WC (P-6m2, no. 187), vacancy-mediated titanium diffusion, occupying the W lattice site, associated with a missing W atom
functional: r2SCAN
net Bader charge of the Ti atom in the transition state: 1.69 e
m_Ti at the TS: 0 Bohr magnetons
relaxation volume at the saddle point: 0.7 Å^3
closest Ti-C contact in the saddle-point configuration: 2.18 angstrom
closest Ti-W contact in the saddle-point configuration: 2.82 angstrom

Ge(100)-(2×1), with one H on each dimer atom, Ti atom (in C6H18N3Ti; bonded to 3 N, and to Ge of the surface) of the adsorbed product of the step Ge-H* + Ti(NMe2)4 → Ge-Ti(NMe2)3* + HNMe2, coverage 0.78 per nm²
functional: r2SCAN on r2SCAN+rVV10 geometries
remark: the product may have lower forms; less sure, as electrons probably drifted into a level that the hole pulls down
QTAIM charge of Ti in the presence of the core hole, including the hole's charge: 1.54 e
adsorbate Bader electron gain in the core-hole state (overstates charge transfer): 0.49

amorphous HfO2 surface with OH at an areal density of 6.7 nm⁻², Ti atom (bonded to 4 I, and to 2 O of the surface) of intact adsorbed TiI4, adsorbate coverage of 0.84 per nm²
functional: r2SCAN on r2SCAN+rVV10 geometries
remark: one small patch, and a learned potential made the glass
ground-state partial charge on Ti from Bader analysis: 1.93 e

an extra Ti atom in hydrogenated amorphous silicon carbonitride (SiCN:H) with 21% H, charge 0, mean over cells' lowest sites
functional: r2SCAN
remark: the glass is a bond-switching model; the guest binds to a flaw of the glass in some cells
Bader effective charge of Ti, positive for electron loss: 1.88 e
total magnetic moment: 0.0 Bohr magnetons

ZrSi2 (Cmcm, no. 63), titanium interstitial
functional: r2SCAN
QTAIM atomic charge q(Ti): 0.90 e
atomic magnetic moment of titanium: 0 Bohr magnetons
V_rel: 24.0 Å^3
shortest Ti-Si interatomic distance: 2.33 angstrom
shortest Ti-Zr interatomic distance: 2.85 angstrom